DFT results

Co$_{3}$Zn (Pm$\bar{3}$m)
functional: DFT (r2SCAN)
formation energy from the elements: 0.07 eV per atom

Mn$_{5}$O$_{13}$Sr$_{5}$ (P4/m)
functional: r2SCAN+U
formation energy from the elements: -2.59 eV per atom